Calculated properties

Calculations on orthorhombic VCr2AlB4 [No. 47] with r2SCAN yield a formation energy of -0.6 eV/atom.
Calculations on triclinic Co6OF11 [No. 1] with r2SCAN+U yield a formation energy of -2.2 eV/atom.
Calculations on monoclinic MnAs2Se4 [No. 12] with r2SCAN+rVV10 yield a formation energy of -0.3 eV/atom.
With r2SCAN, we obtain for tetragonal YPdCuSn2 [No. 119] a formation energy of -0.5 eV/atom.
With r2SCAN+U, we obtain for tetragonal CoGaAlO4 [No. 76] a formation energy of -2.4 eV/atom.
Calculations on BaInF5 [P212121] with r2SCAN yield a formation energy of -3.4 eV/atom.
Calculations on orthorhombic Pt2SnSb [No. 51] with r2SCAN yield a formation energy of -0.5 eV/atom.
Calculations on hexagonal Ti4InBiN2 [No. 187] with r2SCAN yield a formation energy of -1.1 eV/atom.